| crystal | symmetry | system | theory | remark | result |
|---|---|---|---|---|---|
| WMo2O8 | P-3m1 | - | rev-vdW-DF2 | - | D(E) averaged from about 0.4 eV below to about 0.4 eV above E$_F$ 0.286 states/eV per atom |
| palladium niobium selenide PdNb$_2$Se$_6$ | C2/m, No. 12 | neutral Se vacancy (site 2 of 3), 27 atoms per supercell | r2SCAN | - | D(E) averaged from about 0.4 eV below to about 0.4 eV above E$_F$ 0.235 states/eV per atom |
| Sr$_3$Pt$_4$Zn$_4$ intermetallic | I-42m, No. 121 | neutral Zn vacancy, 33 atoms per supercell | PBEsol | - | D(E) averaged from about 0.4 eV below to about 0.4 eV above E$_F$ 0.372 states/eV per atom |
| TiPtAl5 | P4/mmm | Ge substituting for Al (12-fold site), 1 in 20 | PBEsol | - | D(E) averaged from about 0.4 eV below to about 0.4 eV above E$_F$ 0.510 states/eV per atom |
| hafnium tantalum carbide HfTa$_3$C$_3$ | R3m, No. 160 | - | BLYP | - | D(E) averaged from about 0.4 eV below to about 0.4 eV above E$_F$ 0.416 states/eV per atom |
| HfNi6Si4 | P-6m2 | - | HSE06 | doubtful: the average over energy may be far from the value at the Fermi level itself, and can even change the other way | D(E) averaged from about 0.4 eV below to about 0.4 eV above E$_F$ 0.346 states/eV per atom |
| Zr$_2$Pd$_9$Cu intermetallic | P4/mmm, No. 123 | neutral Pd vacancy (site 4 of 4), 24 atoms per supercell | HSE12 | - | D(E) averaged from about 0.4 eV below to about 0.4 eV above E$_F$ 0.286 states/eV per atom |
| palladium telluride PdTe$_5$ | P2/m, No. 10 | Mn incorporated on the Pd sublattice, 1 of 4 replaced | r2SCAN | - | D(E) averaged from about 0.4 eV below to about 0.4 eV above E$_F$ 0.396 states/eV per atom; electron spin polarization in an energy window around E$_F$ 9.66 %; net spin magnetisation per cell 3.607 μ_B; highest spin moment of any atom 3.972 μ_B |
| MoW2O8 | Amm2 | Nb substituting for W (7-fold site), 1 in 6 | PBEsol | - | D(E) averaged from about 0.4 eV below to about 0.4 eV above E$_F$ 0.248 states/eV per atom |
| Sr2Ni4GaGe | P21/m | - | BEEF-vdW | - | D(E) averaged from about 0.4 eV below to about 0.4 eV above E$_F$ 0.493 states/eV per atom |
| CrGaAl$_2$ intermetallic | I4/mmm, No. 139 | - | HSE06 | - | D(E) averaged from about 0.4 eV below to about 0.4 eV above E$_F$ 0.221 states/eV per atom; highest spin moment of any atom 3.301 μ_B |
| barium copper oxide Ba$_2$CuO$_3$ | Immm, No. 71 | Bi incorporated on the Cu sublattice, 1 of 5 replaced | HISS | doubtful: the average over energy may be far from the value at the Fermi level itself, and can even change the other way | D(E) averaged from about 0.4 eV below to about 0.4 eV above E$_F$ 0.093 states/eV per atom |
| CsAgCl3 | I4/mmm | neutral Ag-on-Cl antisite (5-fold site), 40-atom cell | HSE06 | - | D(E) averaged from about 0.4 eV below to about 0.4 eV above E$_F$ 0.212 states/eV per atom |
| SrHf3As4 | P63/mmc | - | HISS | - | D(E) averaged from about 0.4 eV below to about 0.4 eV above E$_F$ 0.272 states/eV per atom |
| PdHgRh2O6 | Cmmm | As substituting for O (2-fold site), 1 in 18 | TM | - | D(E) averaged from about 0.4 eV below to about 0.4 eV above E$_F$ 0.645 states/eV per atom |
| yttrium rhodium boride YRh$_3$B$_2$ | P6/mmm, No. 191 | Ga incorporated on the B sublattice, 1 of 12 replaced | r²SCAN+SOC | - | D(E) averaged from about 0.4 eV below to about 0.4 eV above E$_F$ 0.356 states/eV per atom |
| Ti4N3 | R-3m | S substituting for N (site 2 of 2), 1 in 12 | SCAN+rVV10 | doubtful: the average over energy may be far from the value at the Fermi level itself, and can even change the other way | D(E) averaged from about 0.4 eV below to about 0.4 eV above E$_F$ 0.456 states/eV per atom |
| niobium selenide Nb$_3$Se$_4$ | P6$_3$/m, No. 176 | P incorporated on the Se sublattice (6-fold site), 1 of 24 replaced | r²SCAN+SOC | - | D(E) averaged from about 0.4 eV below to about 0.4 eV above E$_F$ 0.421 states/eV per atom |
| 2H-TaSe$_2$ | - | Sb incorporated on the Se sublattice, 1 of 16 replaced | OFR2 | doubtful: the cells may differ in a second way, such as a distortion that only some of them made, so their differences needn't come from the stated change | D(E) averaged from about 0.4 eV below to about 0.4 eV above E$_F$ 0.660 states/eV per atom |
| ScAg$_3$Zn$_2$ intermetallic | P6$_3$/mmc, No. 194 | Hf incorporated on the Sc sublattice, 1 of 6 replaced | r2SCAN | - | D(E) averaged from about 0.4 eV below to about 0.4 eV above E$_F$ 0.487 states/eV per atom |
| Pt$_2$CuGa intermetallic | I4/mmm, No. 139 | neutral Cu-on-Pt antisite defect, 32 atoms per supercell | r²SCAN+SOC | - | D(E) averaged from about 0.4 eV below to about 0.4 eV above E$_F$ 0.253 states/eV per atom |
| ordered SrAg$_2$In$_{1.5}$Al$_{0.5}$ | P-4m2, No. 115 | neutral Ag interstitial, 30 atoms per supercell | HSE06 | - | D(E) averaged from about 0.4 eV below to about 0.4 eV above E$_F$ 0.399 states/eV per atom |
| cobalt aluminum silicide Co$_3$Al$_3$Si | R-3m, No. 166 | Bi incorporated on the Si sublattice, 1 of 4 replaced | HSEsol | - | D(E) averaged from about 0.4 eV below to about 0.4 eV above E$_F$ 0.254 states/eV per atom; electron spin polarization in an energy window around E$_F$ 17.54 %; highest spin moment of any atom 0.889 μ_B |
| titanium rhodium germanide TiRh$_2$Ge | I4/mmm, No. 139 | - | PBEsol | - | D(E) averaged from about 0.4 eV below to about 0.4 eV above E$_F$ 0.515 states/eV per atom; arithmetic mean of the Voigt and Reuss shear moduli 76.17 GPa; E$_{VRH}$ 205.5 GPa; isotropic Poisson ratio (VRH) 0.349; polycrystalline longitudinal sound velocity 5.799 km/s; polycrystalline transverse sound velocity 2.792 km/s |